Simulation summary

optB88-vdW gives Al at the Si position (Al<sub>Si</sub>) (next to 10 Mo) in WMo<sub>9</sub>Ge<sub>4</sub>Si<sub>2</sub> (P1, No. 1) (1-in-4 replacement) (remark: doubtful: it includes the strain energy of another functional's geometry) a substitution energy of 0.1 eV.